DFT results

compound; symmetry; case; functional; remark; result
CTiZr3; #221; -; SevenNet-l3i5 (machine-learned potential); -; bulk modulus 138 GPa
ScGeTe; P4/nmm; -; optB88-vdW; -; volume 23.0 Å³ per atom
Co3Ru3Ta2; #69; -; HSE06; -; "density of states within about 0.4 eV of the Fermi level 0.630 states/eV per atom; shear modulus (Hill average) 145.8 GPa; Young's modulus (Hill average) 374.4 GPa; highest zone-centre vibration of the computed cell 285.9 cm⁻¹; energy of mixing from TaCo3 and TaRu3 in the Pm-3m structure 36.66 meV/atom; Poisson's ratio (Hill average) 0.284"
CaB2Te4; Cccm; -; N12; doubtful: the gap is so narrow that the bands may be crossed or inverted; calculated smallest direct gap 0.159 eV
ordered Mg0.25Zn0.75S0.5Se0.5; #160; -; PBEsol; -; calculated smallest direct gap 1.421 eV
AlIrMo; #74; -; PBEsol; -; "density of states within about 0.2 eV of the Fermi level 0.699 states/eV per atom; Drude plasma energy (mean over directions) 4.495 eV; resistivity times mean free path, ρλ (mean over directions) 10.58 10⁻¹⁶ Ω m²"
MoRu2Ti3; #123; -; PET-OMat-S (machine-learned potential); -; energy of formation -0.52 eV per atom
ordered Cd0.5Hg0.25Zn0.25S0.25Te0.75; #38; -; r2SCAN; -; mean distance from Hg to its 4 nearest neighbours 2.774 Å
Ge3PbSi3Sn; #6; -2% biaxial strain in the (001) plane; r2SCAN; without LO-TO splitting; top optical phonon 406 cm⁻¹
SbScSeTe2; #12; -; PET-MAD-S 1.6+D3(BJ) (machine-learned potential); -; "shear modulus (Hill average) 18.28 GPa; Young's modulus (Hill average) 44.77 GPa; Poisson's ratio (Hill average) 0.225"
Co3Cu2In2Ni; #69; -; PBEsol; -; "Poisson's ratio (Hill average) 0.331; longitudinal speed of sound in a polycrystal 5.054 km/s; transverse speed of sound in a polycrystal 2.538 km/s; elastic Debye temperature 362.1 K"
monoclinic P2W; -; -3% biaxial strain in the (100) plane; r2SCAN; -; "density of states within about 0.2 eV of the Fermi level 0.273 states/eV per atom; energy relative to the unstrained cell 35.87 meV/atom; mean in-plane stress, positive in tension -13.57 GPa"
LiMg2NS; #123; -; PET-OMat-S (machine-learned potential); -; volume 13.6 Å³ per atom
Br3Cl2In2Tl3; #8; -1.2% biaxial strain in the (001) plane; CHGNet 0.3.0 (machine-learned potential); without LO-TO splitting; top optical phonon 111 cm⁻¹
AlGa2Ir3; #123; -0.75% biaxial strain in the (001) plane; r2SCAN; -; lowest optical phonon at the zone centre (negative if imaginary) 67.91 cm⁻¹
ordered In0.5Ga0.5As; #25; -; r2SCAN; -; density of states within about 0.2 eV of the Fermi level 0.358 states/eV per atom
Cl4SSe3Y4; #42; +1.5% shear strain between [100] and [001]; HSE06+D3(BJ); -; calculated band gap 3.30 eV
AgGaPd2; #139; -; r2SCAN; -; volume 15.2 Å³ per atom
ordered Ta0.25Nb0.75S2; #12; -; HSE06+D3(BJ); -; energy of formation -1.23 eV per atom
ordered Mg0.5Zn0.5SiP2; #82; -; PET-OMAD-S (machine-learned potential); -; bulk modulus 82 GPa
LaScIn2O6; R-3; -0.8% uniaxial strain along [11-20]; PBEsol; -; "energy relative to the unstrained cell 0.514 meV/atom; uniaxial stress, positive in tension -1.371 GPa"
CdCl2F2Rb2; #139; at 3 GPa; PBEsol; -; static permittivity 6.1
In2Ga2AsP3; Pm; -; r2SCAN; -; highest zone-centre vibration of the computed cell 363.2 cm⁻¹
Pb2CdI6; P-31m; at 3 GPa; LDA; -; volume 33.3 Å³ per atom